crystal  symmetry  method  result
Ti<sub>3</sub>N<sub>2</sub>  P-3m1  DFT-r2SCAN  magnetization 0.12 T; degree of spin polarisation at the Fermi energy -2 %
Pd5InAl4  P4/mmm  DFT-r2SCAN  dip position in the reflection spectrum 550 nm; dip reflectivity R<sub>dip</sub> 33 %
aluminum sulfide (Al<sub>2</sub>S<sub>3</sub>)  C2/m  r²SCAN shifted to the HSE06 gap  long-wavelength limit of the optical refractive index n<sub>∞</sub> 2.34; electronic dielectric constant 5.48; n at 589 nm 2.43; optical anisotropy Δn in the long-wavelength limit 0.016; 589 nm birefringence 0.025; energy at which direct absorption first reaches 1 per micrometre 3.72 eV
In<sub>2</sub>Cu<sub>3</sub>NiHf<sub>2</sub>  P3m1  DFT-r2SCAN  Fermi-level DOS including spin-orbit effects 0.34 per eV per atom
CuBiAg<sub>2</sub>F<sub>8</sub>  P-1  r²SCAN+U  Ag 4d partial density of states at the Fermi level per eV per Ag atom 1.53; Bi 6s partial density of states at the Fermi level per eV per Bi atom 0.019; Bi 6p partial density of states at the Fermi level per eV per Bi atom 0.026; Cu 3d partial density of states at the Fermi level per eV per Cu atom 0.019; F 2p partial density of states at the Fermi level per eV per F atom 0.16
MnS<sub>3</sub>O<sub>9</sub>  Cc  r²SCAN+U  V<sub>zz</sub>(Mn) 7.43 ×10²¹ V/m²; Mn quadrupolar asymmetry parameter η<sub>Q</sub> 0.14; Mn quadrupolar coupling constant C<sub>Q</sub> (absolute value) 59.3 MHz; highest nuclear quadrupole resonance frequency of manganese 17.7 MHz
SnZn<sub>2</sub>K<sub>4</sub>Ge  Amm2  DFT-r2SCAN  electron effective mass along the a axis 0.46 m0; electron effective mass along the b axis 0.77 m0; effective mass of electrons along the crystallographic c axis 1.9 m0
titanium monotelluride (TiTe)  Pnma  DFT-r2SCAN  largest on-site spin moment (sphere-integrated) 1.07 μ_B; relative energy of the lowest-lying non-altermagnetic spin structure (lowest altermagnet taken as zero) -78 meV per magnetic atom
NbBi<sub>3</sub>O<sub>7</sub>  P-1  r²SCAN shifted to the HSE06 gap + spin-orbit coupling  energy at which direct absorption first reaches 1 per micrometre 3.49 eV; theoretical absorption onset energy minus bandgap 0.24 eV; energy at which direct absorption first reaches 10 per micrometre 3.81 eV; optical absorption coefficient for vertical transitions at a wavelength of 589 nm 0.00 per μm; ideal solar conversion efficiency of a 0.5 micron thick PV cell without phonon-assisted absorption 1.3 %
Li2Te2O5  Pccn  DFT-r2SCAN  c-axis hole effective mass 3.2 m0; m<sub>h</sub>* along a 3.4 m0; m<sub>h</sub>* (∥ b) 23 m0
VCoPt14  P4/mmm  DFT-r2SCAN  formation energy from the elements -0.2 eV atom⁻¹
stannous pyrophosphate (Sn<sub>2</sub>P<sub>2</sub>O<sub>7</sub>)  P-1  r²SCAN+rVV10  stiffness coefficient c<sub>44</sub> 16.0 GPa; stiffness coefficient c<sub>55</sub> 22.9 GPa; stiffness coefficient c<sub>66</sub> 23.3 GPa; stiffness coefficient c<sub>14</sub> -1.0 GPa; stiffness coefficient c<sub>15</sub> 5.4 GPa; stiffness coefficient c<sub>16</sub> -11.1 GPa